Q: What does transition-state theory on optB88-vdW//r²SCAN+rVV10 (no better than guessing on published processes) give for the initial uptake of (benzene)(1,3-cyclohexadiene)ruthenium after the inhibitor aniline (100 Pa; a full layer wherever it stays) on clean (0001) surface of ruthenium in comparison with amorphous SiO2 bearing 4.1 OH per square nanometer (at 10 Pa precursor) (remark: r2SCAN+rVV10 missed its lab check on sticking probabilities; first steps on ideal surfaces, not a film's selectivity; one patch of a glass that a learned potential made; the limits are for a further step that takes 1 s or no time; the slab has a lower form; this approach missed its lab check on selectivity; uptake on Ru(0001) is rough; uptake on SiO2 may be too low)?
A: The lower estimate of log10 of the relative uptake rate, Ru(0001) vs. SiO2, at T = 150 °C is -2.6, the lower estimate of log10 of the relative uptake rate, Ru(0001) vs. SiO2, at T = 250 °C is -2.5, the lower estimate of log10 of the relative uptake rate, Ru(0001) vs. SiO2, at T = 350 °C is -2.2, the upper bound on log10 of the uptake-rate ratio, Ru(0001) to SiO2, at 150 °C is -1.6, the upper bound on log10 of the uptake-rate ratio, Ru(0001) to SiO2, at 250 °C is 1.4 and the upper bound on log10 of the uptake-rate ratio, Ru(0001) to SiO2, at 350 °C is 3.4.

Task: estimate the r²SCAN+rVV10 result for the reaction O-H* + (O)2AlCl* → (O)3Al* + HCl (later ligand exchange; following O-H* + AlCl3 → O-AlCl2* + HCl and then O-H* + O-AlCl2* → (O)2AlCl* + HCl; the grafted Al is bonded to two O and one OH of the surface) on a-SiO2 with 4.1 OH/nm² (cell cross-section 1.45 nm² parallel to the surface) (remark: not checked against measurements; one patch of a glass that a learned potential made).
Answer: reaction energy ΔEr to the isolated products 1.50 eV, ΔE_rxn (separated products, best site found) 1.41 eV, energy of reaction to the adsorbed products (desorption not included) 1.04 eV and ΔE_des of the gaseous product 0.46 eV

Q: What does B2GP-PLYP-D3(BJ)//ωB97X-D3(BJ) give for the gas-phase dissociative ionization e⁻ + SiPh(OMe) → SiPh + OCH3⁺ (rearranged) + 2 e⁻ (remark: not checked against measurements)?
A: The minimum energy thermochemically required for the reaction at 0 K is 11.83 eV.

Q: What does transition-state theory on rev-vdW-DF2//r²SCAN+rVV10 (no better than guessing on published processes) give for the initial uptake of Si2H6 with no inhibitor on bare Si(100), with buckled dimers (p(2×2)) versus amorphous Si3N4 with 4.3 NH2 and 4.3 NH per nm² (at 10 Pa precursor) (remark: this method missed its lab check on sticking probabilities; first steps on ideal surfaces, not a film's selectivity; one patch of a glass that a learned potential made; the limits are for a further step that takes 1 s or no time; the slab has a lower form; this approach missed its lab check on selectivity; uptake on Si3N4 may be too low)?
A: The lower bound on log10 of the ratio of the uptake rate on bare Si to that on Si3N4 at 500 °C is 5.2, the lower bound on log10 of the ratio of the uptake rate on bare Si to that on Si3N4 at 600 °C is 4.7, the upper limit at 500 °C of log10(uptake rate on bare Si / uptake rate on Si3N4) is 7.3 and the upper limit at 600 °C of log10(uptake rate on bare Si / uptake rate on Si3N4) is 6.3.

Task: estimate the binary-encounter-Bethe (BEB) theory on Hartree-Fock orbitals with an ωB97M-V threshold result for gaseous SbEt3 (name: triethylantimony) (remark: not checked against measurements).
Answer: total electron-impact ionization cross section Q_ion(70 eV) 21.5 Å², total electron-impact ionization cross section Q_ion(100 eV) 20.5 Å², total electron-impact ionization cross section Q_ion(200 eV) 15.8 Å², total electron-impact ionization cross section Q_ion(500 eV) 9.08 Å² and total electron-impact ionization cross section Q_ion(1000 eV) 5.45 Å²

Q: What does harmonic transition-state theory on optB88-vdW//rev-vdW-DF2 give for *CH2C(O)CHNCH2O + *O → *CH2C(O)CHNCHO + *OH on Cu(111) (remark: the same calculation in rev-vdW-DF2 missed its lab check on barriers)?
A: The log10 k_fwd (s⁻¹ per site, unit coverages) at 200 °C is 5.3, the log10 k_fwd (s⁻¹ per site, unit coverages) at 300 °C is 6.7, the log10 k_fwd (s⁻¹ per site, unit coverages) at 400 °C is 7.7 and the log10 of the site-normalized backward rate constant in s⁻¹ at unit coverages, 300 °C is 1.5.

Task: estimate the ωB97M-V//ωB97X-D3(BJ) result for the gas-phase dissociation BCl2(dmae)⁺ → BCl(dmae) + Cl⁺ (dmae: 2-dimethylaminoethoxo) (remark: not checked against measurements).
Answer: energy of dissociation at 0 K 9.02 eV

Task: estimate the scalar-relativistic r²SCAN result for an isolated pair of neutral Pd and I atoms (lowest electronic state found, classical scattering by the repulsive part of the potential, by centre-of-mass energy) (remark: not checked against measurements).
Answer: momentum-transfer cross section at 100 eV 5.33 Å², momentum-transfer cross section at 300 eV 3.53 Å², momentum-transfer cross section at 1000 eV 2.00 Å² and momentum-transfer cross section at 3000 eV 1.09 Å²

Q: What does transition-state theory on rev-vdW-DF2//r²SCAN+rVV10 give for triisobutylaluminium adsorbed on clean tungsten (110) surface (cell footprint 1.48 nm²) (remark: this method missed its lab check on desorption)?
A: The Arrhenius Ea for molecular desorption at 250 °C is 2.66 eV, the base-10 logarithm of the rate constant for desorption of the intact molecule in s⁻¹ at 150 °C is -10.4, the base-10 logarithm of the rate constant for desorption of the intact molecule in s⁻¹ at 250 °C is -4.4, the base-10 logarithm of the rate constant for desorption of the intact molecule in s⁻¹ at 350 °C is -0.3 and the base-10 logarithm of the rate constant for desorption of the intact molecule in s⁻¹ at 450 °C is 2.6.

Task: estimate the CCSD(T)//PBE0-D3(BJ) result for the gas-phase reaction Al(acac)I2 → Al(CH3C(O)CHC(CH2)O)I + HI (acac: acetylacetonate) (remark: not checked against measurements).
Answer: molar reaction enthalpy at 298 K 262.3 kJ mol⁻¹

Task: estimate the PBEsol result for the band of the symmetric Mo-O stretch of O bonded to Mo (one mode per cell) at the reacting site after the step Si-H* + MoO2Cl2 → Si-MoO2Cl* + HCl on H/Si(111) at 1 ML coverage (one H atop each surface Si) (cell covering 1.2 square nanometres) (remark: the product may have lower forms).
Answer: ⟨d⟩ of the stretching bonds 1.690 angstrom

Task: estimate the r²SCAN result for Rh (metallic rhodium) (No. 225) (fully relaxed (001)[100] shear deformation).
Answer: minimum acoustic wave modulus ρv_min² (12.2% shear strain) 20.2 GPa

Task: estimate the r²SCAN result for Ta at the Σ11 (332)[1-10] symmetric tilt grain boundary in bcc Mo (solute coverage of one atom per 0.93 nm²) (remark: this method missed its lab check).
Answer: energy change on moving the solute from a substitutional site in bulk Mo to the most stable segregation site -0.11 eV

Task: estimate the LDA on r²SCAN+rVV10 geometries result for a free-standing (100) film of 2 cation layers cut from non-polar orthorhombic (Pbcn) Hf0.5Zr0.5O2 (indexed on a 4.9 × 5.7 × 5.2 Å cell, Hf and Zr in alternate planes, bare) (remark: not checked against measurements; the film left that phase as it relaxed, and what it became depends on the search).
Answer: slab energy in excess of the bulk crystal divided by the total area of both surfaces 1.431 J/m², energy with respect to the bulk monoclinic (P21/c) phase 1519.0 meV per cation and magnitude of the vacuum-level offset between the two faces 0.00 eV

Q: What does ωB97M-V//ωB97X-D3(BJ) give for the gas-phase ionizing electron–Ga(O2CH)2 collision yielding Ga(O2CH) + O2CH⁺ + 2e (fragment ion rearranged) (remark: not checked against measurements)?
A: The minimum energy thermochemically required for the reaction at 0 K is 9.76 eV.

Task: estimate the binary-encounter-Bethe (BEB) theory on Hartree-Fock orbitals with an ωB97M-V threshold result for gaseous TeO2Br (name: bromodioxotellurium) (remark: not checked against measurements; its ionization threshold is unsure).
Answer: total electron-impact ionization cross section Q_ion(12 eV) 0.157 Å², total electron-impact ionization cross section Q_ion(15 eV) 1.15 Å², total electron-impact ionization cross section Q_ion(20 eV) 3.28 Å², total electron-impact ionization cross section Q_ion(30 eV) 6.36 Å², total electron-impact ionization cross section Q_ion(50 eV) 9.02 Å² and total electron-impact ionization cross section Q_ion(70 eV) 9.69 Å²